Simulation summary

- triclinic Ac$_2$NiNpO$_8$ (actinium nickel neptunium oxide) (#2): r²SCAN+U Ni magnetic moment 0.86 μB
- triclinic C$_{18}$H$_{20}$CuN$_4$O$_6$ (#2): r²SCAN+rVV10 Θ$_{CW}$ -0.73 K
- triclinic PtC$_{10}$N$_2$H$_8$Cl$_4$ (#2): r²SCAN+rVV10 shortest H–C distance 1.08 Å, shortest N–C distance 1.34 Å, shortest C–C distance 1.38 Å, shortest C–Cl distance 1.72 Å, shortest N–Pt distance 2.01 Å, shortest Pt–Cl distance 2.30 Å
- CoNi2 (I4/mmm): r²SCAN cobalt 3d density of states at the Fermi energy per eV per cobalt atom 0.77, nickel 3d density of states at the Fermi energy per eV per nickel atom 0.61
- lanthanum yttrium zinc germanide LaYZn2Ge2 (P63/mmc, hexagonal): r²SCAN volume per atom 22 A^3/atom
- hexagonal intermetallic ThAu$_2$ (#191): r²SCAN Th-site V$_{zz}$ 32.6 ×10²¹ V/m², Th quadrupolar asymmetry parameter η$_Q$ 0.00, absolute value of the nuclear quadrupole coupling constant of thorium 2455 MHz, highest ν$_{NQR}$(Th) 736 MHz
- tetragonal intermetallic ScCo$_2$Ni$_4$ (#139): r²SCAN bandwidth of hyperbolic dispersion 0.00 eV, interband ε$_2$ averaged over 800–2500 nm 54
- monoclinic Ba$_2$Rh$_2$Si (barium rhodium silicide) (#15): r²SCAN enthalpy of formation -0.5 eV atom⁻¹
- rhombohedral PbCo$_2$As$_2$O$_8$ (#148): r²SCAN+U magnetization M 0.0 μB per atom
- monoclinic La$_3$Au$_2$N (lanthanum gold nitride) (#15): r²SCAN lanthanum 5d density of states at the Fermi energy per eV per lanthanum atom 0.76, lanthanum 4f density of states at the Fermi energy per eV per lanthanum atom 0.081, gold 5d density of states at the Fermi energy per eV per gold atom 0.050, nitrogen 2p density of states at the Fermi energy per eV per nitrogen atom 0.079
- rhombohedral intermetallic Y$_3$Rh$_8$Cu (#160): r²SCAN real relative permittivity (n² − k²) at 633 nm -11, dielectric loss factor ε″ at 633 nm wavelength 29
- Y6Ge2SiSe3 (C2/m): r²SCAN+rVV10 calculated band gap 0.0 eV
- triclinic C$_{12}$H$_{12}$Cl$_2$CoN$_2$ (#2): r²SCAN+rVV10 elastic modulus c$_{24}$ 4.0 GPa, elastic modulus c$_{25}$ -2.0 GPa, elastic modulus c$_{26}$ -0.1 GPa, elastic modulus c$_{34}$ 2.4 GPa, elastic modulus c$_{35}$ 1.9 GPa, elastic modulus c$_{36}$ -0.8 GPa
- orthorhombic MgHgPtO$_4$ (magnesium mercury platinum oxide) (#74): r²SCAN average electron effective mass 0.50 m₀
- monoclinic RuS$_2$O$_8$ (#12): r²SCAN+rVV10 B/G ratio 1.82, longitudinal sound velocity 3.53 km s⁻¹, speed of sound (transverse waves) 1.99 km s⁻¹, average sound velocity 2.21 km s⁻¹, Debye temp. 282 K, minimum lattice thermal conductivity κ$_{min}$ 0.77 W/(m·K)
- VPd9In2 (P4/mmm): r²SCAN In-site V$_{zz}$ 1.00 ×10²¹ V/m², In quadrupolar asymmetry parameter η$_Q$ 0.00, absolute value of the nuclear quadrupole coupling constant of indium 18.8 MHz, highest ν$_{NQR}$(In) 3.13 MHz
- monoclinic intermetallic Hf$_2$NiPt (#11): r²SCAN elastic modulus c$_{46}$ -2.6 GPa
- As2O8SrTi (C2/m, monoclinic): r²SCAN G 44.5 GPa, Young's modulus 108 GPa, negative ratio of transverse to axial strain 0.22, theoretical density 4.13 g/cm³, bulk modulus −V(∂P/∂V) 54.2 GPa, elastic anisotropy index Aᵁ 1.0
- orthorhombic intermetallic Sc$_6$Rh$_5$Au (#65): r²SCAN maximum ρλ over the transport axes 13.9 ×10⁻¹⁶ Ω m²
- tetragonal Gd$_4$ReBr$_4$ (gadolinium rhenium bromide) (#130): r²SCAN+rVV10 valence-band effective DOS at 300 K 1.8e+20 cm⁻³, splitting between the top valence band and the next same-spin band 0.00 eV, ΔE to VB top of opposite spin 0.28 eV
- scandium niobium iridium antimonide ScNbIr2Sb2 (Pmn21, orthorhombic): r²SCAN G 73.6 GPa, Young's modulus 191 GPa, negative ratio of transverse to axial strain 0.30, theoretical density 10.4 g/cm³, bulk modulus −V(∂P/∂V) 160 GPa, elastic anisotropy index Aᵁ 0.03
- monoclinic TlMn$_2$InBr$_8$ (thallium manganese indium bromide) (#12): r²SCAN+U+rVV10 Bader partial charge averaged over Tl sites 0.74 e, Bader partial charge averaged over Mn sites 1.32 e, Bader partial charge averaged over In sites 1.53 e, Bader partial charge averaged over Br sites -0.61 e
- orthorhombic C$_6$H$_{12}$CuN$_2$O$_8$ (#43): r²SCAN+rVV10 N 2p electron count per atom (filled states) 4.3, occupied N 2p band center relative to the valence band maximum -7.80 eV, H 1s electron count per atom (filled states) 0.5, occupied H 1s band center relative to the valence band maximum -7.28 eV, Cu 3d electron count per atom (filled states) 9.2, occupied Cu 3d band center relative to the valence band maximum -1.91 eV
- orthorhombic TlIn$_3$F$_{10}$ (thallium indium fluoride) (#51): r²SCAN In 5p electron count per atom (filled states) 0.5, occupied In 5p band center relative to the valence band maximum -3.45 eV, F 2p electron count per atom (filled states) 5.6, occupied F 2p band center relative to the valence band maximum -2.37 eV